Calculated properties

According to r²SCAN+rVV10, the reaction C3H4F3S* → C3H3F3 + S* + H* at a full inhibitor layer of CF3C2H4SH (bound by CF3C2H4SH + NH2* → C3H4SF3* + NH3; 3.4 per nm²) on a-Si3N4 slab terminated by NH2 (4.3 nm⁻²) and NH (4.3 nm⁻²) (1.16 nm² supercell) (remark: one patch of a glass that a learned potential made; the slab has a lower form) has a H-N distance at the transition state (a bond that the reaction forms) of 1.15 Å, a S-C distance at the transition state (a bond that the reaction breaks) of 2.22 Å, a C-H distance at the transition state (a bond that the reaction breaks) of 1.66 Å, a lower bound on the transition state's imaginary frequency of 503 cm-1 and a zero-point correction to the activation barrier of -0.14 eV.

At the r²SCAN+rVV10 level, the reaction C6H6N* + H2O → aniline + OH* at a full inhibitor layer of aniline (bound by aniline → C6H6N* + ½ H2; 2.0 per nm²) on bare (110) face of tungsten (1.48 nm² supercell) (remark: the saddle covers only part of the step; the top comes before the co-reactant splits) shows a H-N distance at the transition state (a bond that the reaction forms) of 3.30 Å, a O-H distance at the transition state (a bond that the reaction breaks) of 0.96 Å, a N-W distance at the transition state (a bond that the reaction breaks, shorter of two) of 2.11 Å, a N-W distance at the transition state (a bond that the reaction breaks, longer of two) of 2.29 Å, a C-W distance at the transition state (a bond that the reaction breaks, shortest of 11) of 2.12 Å and a C-W distance at the transition state (a bond that the reaction breaks, longest of 11) of 2.81 Å.

At the r²SCAN+rVV10 level, the reaction O-Hf(NEtMe)3* → O-Hf(NEtMe)(NMeCHMe)* + HNEtMe (hydrogen transfer between ligands; following O-H* + Hf(NEtMe)4 → O-Hf(NEtMe)3* + HNEtMe; the grafted Hf is bonded to two O of the surface) on hydroxylated monoclinic HfO2(-111), with 2.3 terminal OH and 2.3 bridging OH per nm² (1.31 nm² cell) shows a H-N distance at the transition state (a bond that the reaction forms) of 1.34 Å, a Hf-C distance at the transition state (a bond that the reaction forms) of 2.36 Å, a C-H distance at the transition state (a bond that the reaction breaks) of 1.51 Å, a Hf-N distance at the transition state (a bond that the reaction breaks) of 2.28 Å and a lower bound on the transition state's imaginary frequency of 1328 cm-1.

According to r²SCAN+rVV10, the reaction O-H* + Zr(NMe2)4 → O-Zr(NMe2)3* + HNMe2 (first ligand exchange) on hydroxylated monoclinic ZrO2(-111), with 4.5 bridging OH per nm² (1.33 nm² cell) has a H-N distance at the transition state (a bond that the reaction forms) of 1.40 Å, a Zr-O distance at the transition state (a bond that the reaction forms) of 2.32 Å, a O-H distance at the transition state (a bond that the reaction breaks) of 1.15 Å, a Zr-N distance at the transition state (a bond that the reaction breaks) of 2.30 Å and a lower bound on the transition state's imaginary frequency of 649 cm-1.

At the r²SCAN+rVV10 level, the reaction O-H* + In(NMe2)3 → O-In(NMe2)2* + HNMe2 (first ligand exchange) on hydroxylated wz-ZnO(0001) with 5.6 bridging OH per nm² (1.08 nm² surface cell) (remark: the polar slab has an unscreened field) shows a H-N distance at the transition state (a bond that the reaction forms) of 1.36 Å, a In-O distance at the transition state (a bond that the reaction forms) of 2.17 Å, a O-H distance at the transition state (a bond that the reaction breaks) of 1.16 Å, a In-N distance at the transition state (a bond that the reaction breaks) of 2.33 Å and a lower bound on the transition state's imaginary frequency of 862 cm-1.

At the r²SCAN+rVV10 level, the reaction BuNH2 → C4H10N* + H* (by N-H scission, with the H going to the surface's N; BuNH2 = butylamine) on clean TiN (100) facet (1.16 nm² supercell) shows a H-N distance at the transition state (a bond that the reaction forms) of 1.18 Å, a N-H distance at the transition state (a bond that the reaction breaks) of 1.48 Å and a lower bound on the transition state's imaginary frequency of 669 cm-1.

According to r²SCAN+rVV10, the reaction NMe2* + H* → HNMe2 (ligand's removal by adsorbed hydrogen; following HNMe2 → NMe2* + H*) on Ru(0001) surface, no adsorbates or surface termination groups (1.01 nm² surface cell) has a H-N distance at the transition state (a bond that the reaction forms) of 1.58 Å, a H-Ru distance at the transition state (a bond that the reaction breaks, shortest of 3) of 2.01 Å, a H-Ru distance at the transition state (a bond that the reaction breaks, longest of 3) of 2.03 Å, a N-Ru distance at the transition state (a bond that the reaction breaks, shorter of two) of 2.05 Å, a N-Ru distance at the transition state (a bond that the reaction breaks, longer of two) of 3.57 Å and a lower bound on the transition state's imaginary frequency of 1170 cm-1.

At the r²SCAN+rVV10 level, the reaction N-H* + SiMe3(NMe2) → N-SiMe3* + HNMe2 (first ligand exchange) on silicon (100)-(2×1) surface passivated with one NH2 and one H per dimer, NH2 groups in a line on one side of the dimer row (1.18 nm² surface cell) shows a H-N distance at the transition state (a bond that the reaction forms) of 1.08 Å, a Si-N distance at the transition state (a bond that the reaction forms) of 2.42 Å, a N-H distance at the transition state (a bond that the reaction breaks) of 1.64 Å, a Si-N distance at the transition state (a bond that the reaction breaks) of 1.89 Å and a lower bound on the transition state's imaginary frequency of 162 cm-1.

At the r²SCAN+rVV10 level, the reaction N-H* + SiH3(NiPr2) → N-SiH3* + HNiPr2 (first ligand exchange) on α-cristobalite SiO2(101) surface with 4.9 NH2/nm² (1.63 nm² supercell) (remark: the surface is metastable, as it has a lower form) shows a H-N distance at the transition state (a bond that the reaction forms) of 1.19 Å, a Si-N distance at the transition state (a bond that the reaction forms) of 2.26 Å, a N-H distance at the transition state (a bond that the reaction breaks) of 1.41 Å, a Si-N distance at the transition state (a bond that the reaction breaks) of 1.86 Å and a lower bound on the transition state's imaginary frequency of 857 cm-1.

According to r²SCAN+rVV10, the reaction O-H* + Mo(NMe2)4 → O-Mo(NMe2)3* + HNMe2 (Mo(NMe2)4 = tetrakis(dimethylamido)molybdenum) on a-Al2O3 with a surface OH coverage of 7.2 per nm² (1.11 nm² supercell) (remark: a structure isn't fully relaxed; one patch of a glass that a learned potential made; the slab has a lower form) has a H-N distance at the transition state (a bond that the reaction forms) of 1.21 Å, a Mo-O distance at the transition state (a bond that the reaction forms) of 2.44 Å, a O-H distance at the transition state (a bond that the reaction breaks) of 1.26 Å, a Mo-N distance at the transition state (a bond that the reaction breaks) of 2.14 Å, a lower bound on the transition state's imaginary frequency of 912 cm-1 and a zero-point correction to the transition-state energy (relative to the separated reactants) of 0.00 eV.

According to r²SCAN+rVV10, the reaction O-H* + O-Sn(NMe2)3* → (O)2Sn(NMe2)2* + HNMe2 (later ligand exchange; following O-H* + Sn(NMe2)4 → O-Sn(NMe2)3* + HNMe2; the grafted Sn is bonded to one O and one OH of the surface) on rutile SnO2(110), hydroxylated with 4.7 terminal OH/nm² and 4.7 bridging OH/nm² (1.29 nm² surface cell) (remark: sensitive to the slab's thickness) has a H-N distance at the transition state (a bond that the reaction forms) of 1.65 Å, a O-H distance at the transition state (a bond that the reaction breaks) of 1.02 Å, a Sn-N distance at the transition state (a bond that the reaction breaks) of 2.12 Å and a lower bound on the transition state's imaginary frequency of 559 cm-1.